First-principles data

Crystal	Symmetry	Theory	Remark	Energy of formation [eV/atom]
ordered Zr0.5Ti0.5Si2	C2/m	DFT (LDA)	doubtful: it includes the strain energy of another functional's geometry	-0.7